{"compound": "Al3BAs4", "space_group": "Cm", "method": "DFT (r2SCAN)", "S-wave velocity of the polycrystalline material [km/s]": 3.678, "Θ_D (elastic) [K]": 443.7}
{"compound": "ScNbMnFe", "space_group": "#215", "method": "MACE-MPA-0 (machine-learned potential)", "S-wave velocity of the polycrystalline material [km/s]": 2.918, "Θ_D (elastic) [K]": 392.6}